SiH3 adsorbed on a (110) molybdenum surface already carrying 2.3 acetylacetonate groups per square nanometer, 1.75 nm² cell, acac: acetylacetonate
functional: rev-vdW-DF2
remark: the layer has a lower arrangement that the search missed
minimum bond length from adsorbed-species silicon to surface molybdenum: 2.49 Å
minimum bond length from adsorbed-species hydrogen to surface molybdenum: 1.85 Å
max. Si-H bond length (adsorbate): 1.73 Å